Computed values

hexagonal TaAlN2 (space group P-6) by RPBE (remark: doubtful: it includes the strain energy of another functional's geometry) -> ΔE_f -0.57 eV/atom
trigonal In3GaSe3S (space group P3m1), (0001) plane strained biaxially by +1.5% by HSE06@PBE -> computed band-gap energy 0.82 eV